DFT results

Q: What does r2SCAN+rVV10 give for Ti2NbAl5 in Pmm2?
A: The average DOS within approximately ±0.2 eV of the Fermi level is 0.436 states/eV per atom.

Q: What does optB88-vdW give for ordered K1.5Na0.5N2Br in Cm, no. 8 (with the lattice vectors of K3NaN4Cl2)?
A: The average DOS within approximately ±0.2 eV of the Fermi level is 0.508 states/eV per atom.

Task: estimate the DFT (r2SCAN) result for TiNbSi2 in C2/m, no. 12.
Answer: average DOS within approximately ±0.2 eV of the Fermi level 0.506 states/eV per atom, ⟨vF⟩ 5.106 10⁵ m/s, free-carrier plasma energy averaged over all directions 5.400 eV and ⟨ρλ⟩ (orientational average) 10.82 10⁻¹⁶ Ω m²

Q: What does hybrid DFT (HSE06) give for B19 WIr ((010) biaxial strain, ε∥ = -2.25%, ε⊥ = 0)?
A: The average DOS within approximately ±0.2 eV of the Fermi level is 0.443 states/eV per atom, the ⟨vF⟩ is 6.875 10⁵ m/s, the E_strained − E_unstrained is 45.70 meV per atom and the average in-plane stress (tensile positive) is -23.46 GPa.